Simulation summary

compound & symmetry & theory & optical absorption per unit volume of a small spherical particle in water between 400 and 700 nm [μm²/μm³] & optical absorption per unit volume of a small spherical particle in water between 700 and 1350 nm [μm²/μm³] \\
\hline
Pd4SrSi4 & I4/m, no. 87 & r2SCAN & 9.6 & 3.5 \\